C54 titanium disilicide(001) surface, 8.5 Å thick layer | PBEsol | vacuum work function 3.77 eV; vs lab value: TiSi2 (Fddd): work function = 4.1 eV
Mn [Fm-3m], (001) surface, 13.8 Å film | PBE (remark: doubtful) | vacuum work function 4.80 eV; vs lab value: Mn (I-43m): work function = 3.76 eV (photoelectric)
tantalum disilicide, (0001) slab, t ≈ 9 Å, outermost Ta atoms replaced with Hf | PBE | vacuum work function 3.54 eV
Fe2Co [Fmmm], (010) surface, 4.0 Å film | AM05 | vacuum work function 4.57 eV
MoReSe4 [C2/m], sheet, 1 layer | PBE | vacuum work function 4.28 eV
ordered Hf₀.₄Zr₀.₆S₂, Cl on the S site (site 2 of 5) in a sheet, 1 out of 20 | PBE | vacuum work function 5.15 eV
tetragonal Ti₂NbN₃(110) surface [I4/mmm], 8.6 Å thick layer | PBE | vacuum work function 2.88 eV
rock salt nickel hydride(001) surface, 5.6 Å thick layer | PBEsol | vacuum work function 4.95 eV
iron mononitride, (110) slab, t ≈ 9 Å, outermost Fe atoms replaced with Mn | LDA | vacuum work function 5.39 eV
Ni2MnGa [I4/mmm], (100) surface, 7.5 Å film | PBEsol | vacuum work function 4.57 eV
cubic BaPtAs(001) surface, 6.8 Å thick layer | PBE | vacuum work function 3.32 eV
rhombohedral TiTaCN(112̄0) surface [R3m], 7.7 Å thick layer | PBEsol | vacuum work function 3.68 eV
monoclinic W₃Mo₄(110) surface [C2/m], 12.9 Å thick layer | PBEsol | vacuum work function 4.46 eV
tetragonal europium iron arsenide(101) surface [I4/mmm], 3.7 Å thick layer | PBEsol | vacuum work function 4.50 eV
Ni₃Fe, (111) slab, film thickness ~10 Å | revPBE | vacuum work function 4.57 eV
orthorhombic TiVO₄(010) surface [Cmmm], 9.8 Å thick layer | PBEsol | vacuum work function 5.28 eV
LiSn2As2, (11-20) film, about 8 Å thick, with Ga for the outermost Sn | PBE | vacuum work function 4.43 eV
ruthenium diboride, (100) slab, t ≈ 7 Å, outermost Ru atoms replaced with Co | PBEsol | vacuum work function 5.08 eV
B20 nickel monosilicide(001) surface [P2₁3], 6.7 Å thick layer | PBE | vacuum work function 4.69 eV; vs lab value: NiSi (Pnma): work function = 4.82 eV
monoclinic ZrSnS₂Se₂ [Pm], two-dimensional (2D) nanosheet, 1-layer slab | optB88-vdW (remark: doubtful) | vacuum work function 6.12 eV
palladium, (111) slab, film thickness ~13 Å | PBE | vacuum work function 5.23 eV
TiWRuCu [P4mm], (110) surface, 4.4 Å film | PBEsol | vacuum work function 4.16 eV
fluorite-type CoSi2 [Fm-3m], (110) surface, 3.8 Å film | PBE | vacuum work function 4.75 eV; vs lab value: CoSi2 (Fm-3m): work function = 4.4 eV (approximate mid-value of reported values)
orthorhombic TiRuO₄(100) surface [Cmmm], 6.4 Å thick layer | PBEsol | vacuum work function 5.70 eV
monoclinic NbW₂S₆ [Cm], two-dimensional (2D) nanosheet, 1-layer slab | r²SCAN+rVV10 | vacuum work function 5.93 eV
δ-tungsten mononitride(112̄0) surface [P6̄m2], 4.3 Å thick layer | PBE | vacuum work function 4.41 eV; vs lab value: WN (phase not stated): work function = 5 eV (capacitor top electrode material)
Sc2Pb, (10-10) film, about 9 Å thick, with Y for the outermost Sc | PBEsol | vacuum work function 2.86 eV
orthorhombic ordered Zr₀.₅Ti₀.₅Si(100) surface [Pmn2₁], 5.6 Å thick layer | PBE | vacuum work function 3.87 eV
rhombohedral Zr₃Te₂S(101̄0) surface [R32], 9.2 Å thick layer | PBE | vacuum work function 3.59 eV
TaSTe [R3m], sheet, 3 layers | r2SCAN (remark: doubtful) | vacuum work function 4.90 eV
FeCoB2 [Pmn21], (100) surface, 4.5 Å film | PBE | vacuum work function 5.07 eV
monoclinic NiCu₂(100) surface [C2/m], 11.4 Å thick layer | PBE | vacuum work function 4.43 eV